* bixbyite In2O3, interstitial F atom (F(i)), charge 0, spin 1/2, about C1 symmetry, nucleus: In with 6 O at 2.12 to 2.27 Å, 2.27 Å from the atom with the most spin: HSE06 (remark: the isotropic part lacks core polarization) principal ¹¹⁵In hyperfine value (smallest in size) -57.3 MHz, principal ¹¹⁵In hyperfine value (middle in size) -57.7 MHz, principal ¹¹⁵In hyperfine value (largest in size) -63.6 MHz